Computed values

AlB3Sb2As2 [Cmm2]
functional: PET-OMAD-S+D3(BJ) (machine-learned potential)
formation enthalpy: 0.30 eV/atom

Cd2Mg8S8TeSe [Pm]
functional: PBE+D3(BJ)
remark: doubtful: it includes the strain energy of another functional's geometry
formation enthalpy: -1.22 eV/atom

trigonal kalsilite (KAlSiO4), Si-site Ge, 1 of 6 replaced
functional: MACE-MPA-0 (machine-learned potential)
substitution energy E_sub: 3.68 eV

potassium tetrafluorogallate [I-4m2]
functional: LDA
remark: doubtful: it includes the strain energy of another functional's geometry
formation enthalpy: -2.78 eV/atom

TaWS3Se [P3m1], neutral S antisite on the Se site, 24-atom cell, μ_i = μ_i(pure element)
functional: SevenNet-l3i5 (machine-learned potential)
remark: doubtful: it includes the strain energy of another functional's geometry
E_f: -0.44 eV

HfTi3N4 [P4/mmm], neutral Hf vacancy, 32-atom cell, from the pure elements
functional: PBE
remark: doubtful: it includes the strain energy of another functional's geometry
E_f: 3.24 eV

copper, (001) surface plane, film 7.3 angstroms in thickness
functional: r²SCAN
electronic density of states near the Fermi level (within about 0.2 eV): 0.306 states/eV per atom

Mg3Zn2O5 [C2/m], Zn-site In, 1 of 6 replaced
functional: LDA
unit cell dimension a: 9.958 Å
b: 2.999 Å
cell length c: 7.363 Å
avg. dopant–NN distance (6 neighbors): 2.195 Å
relative change in volume per atom: 4.233 %

tungsten, (111) surface plane, film 7.3 angstroms in thickness
functional: PBE
remark: doubtful: it includes the strain energy of another functional's geometry
surface energy: 3.72 J/m²
measured: W (Im-3m): mean surface energy 2.9 J/m² (crystal-vapour)

Ta3NbN4O4 [Cm], N-site C (next to 1 Nb and 1 Ta), 12.5% C doping
functional: PBEsol
total spin moment m_s of the cell: 1 μB
largest local magnetic moment (spin contribution): 0.300 μB

lutetium monotelluride [P63/mmc], (10-10) surface plane, film 10.4 angstroms in thickness
functional: PBEsol
electronic density of states near the Fermi level (within about 0.2 eV): 0.557 states/eV per atom

NbTaC [P3m1], (11-20) surface, 4.7 Å film
functional: LDA
remark: doubtful: it includes the strain energy of another functional's geometry
surface energy: 3.55 J/m²

MgZnO2 [Cm], O-site N (site 1 of 8), 1 of 16 replaced
functional: PBE
total spin moment m_s of the cell: 1 μB
largest local magnetic moment (spin contribution): 0.530 μB

TeSe2 [P43212], neutral Te vacancy, supercell size: 24 atoms
functional: HSE06@PBE
computed maximum bandgap in the neighbourhood of the Fermi energy: 0.995 eV
computed gap between the highest occupied and lowest unoccupied levels: 0.995 eV

zinc-blende GaAs [F-43m], Sb substituting for As, 1 in 16
functional: PBEsol
substitution energy E_sub: 0.57 eV

ferroelectric LiTaO3 [R3c], (11-20) surface, 5.2 Å film
functional: HSE06@PBE
computed minimum direct band gap: 5.611 eV
measured: bulk LiTaO3 (R3c): smallest direct gap 4.9 eV (298 K)